{"formula": "a single Co adatom on Mo(110) with Al in a quarter of its top layer", "xc": "r²SCAN+rVV10", "remark": "functionals disagree on its spin; the added element's arrangement is assumed", "distance to the nearest Mo atom (at its lowest site) [Å]": 2.40, "height above the clean surface's outermost atom (at its lowest site) [Å]": 1.57, "Bader charge (at its lowest site) [e]": -0.32, "magnitude of its Hirshfeld spin moment (at its lowest site) [μB]": 2.03}